First-principles data

DFT-r2SCAN predicts that Au substituting for Si in 2H-SiC (P63mc) (6.25% Au) has a net spin moment of the cell of 3 μB and a largest spin moment on one atom of 0.428 μB. DFT-r2SCAN predicts that laurionite-type BaHOCl(010) (t_film = 4.8 Å) has an electron affinity of 1.00 eV. DFT-r2SCAN gives a neutral Sn vacancy in YAu4Sn (P4/mmm) (24-atom cell, from the pure elements) a defect formation energy of 0.77 eV. HISS gives VW2GeSi5(100) (Fmm2, #42) (t_film = 4.5 Å) (remark: doubtful: it includes the strain energy of another functional's geometry) a surface energy of 2.37 J/m².